Task: estimate the HSE06 on r²SCAN geometries result for an O atom (bonded to 3 In and 1 Zn; 3.21 Å from the defect) at interstitial H (charge -1; as H on metal; nearest metals Zn at 1.6 Å, Zn at 2.2 Å, Zn at 2.7 Å, In at 2.8 Å and Zn at 3.0 Å) in amorphous ternary oxide containing indium and zinc in a mole ratio of 2 to 1 (remark: such values missed their lab check; a learned potential made the glass; usually not the lowest form at this charge; includes a lasting rearrangement of the glass).
Answer: ¹⁷O quadrupole coupling C_Q (eQV_zz/h) -1.56 MHz

Task: estimate the LAK on r²SCAN geometries result for an O atom (bonded to 1 In and 2 Ga at 1.82 to 2.18 Å) in amorphous phase of In-Ga-Zn-O with 1:2:1 cation stoichiometry (melt-quench model no. 5, without defects) (remark: such values missed their lab check; a learned potential made the glass).
Answer: ¹⁷O quadrupole coupling C_Q (eQV_zz/h) 4.71 MHz